Calculated properties

Q: What does PBE0@PBE give for the neutral N self-interstitial in ordered Ge₂.₅Si₀.₅N₄ in No. 82 (28-atom simulation cell)?
A: The calculated largest energy gap near the Fermi level is 2.352 eV, the calculated energy gap between occupied and unoccupied states is 2.352 eV, the net μ_spin per cell is 1 μ_B and the highest spin moment of any atom is 0.174 μ_B.

Q: What does DFT-HSE06 give for a Nb-for-Hf substitution (next to 1 S and 5 Se) in a sheet of Hf₂ZrS₂Se₄ (1 out of 6) (remark: doubtful)?
A: The calculated largest energy gap near the Fermi level is 0.743 eV, the net μ_spin per cell is 1 μ_B and the highest spin moment of any atom is 0.639 μ_B.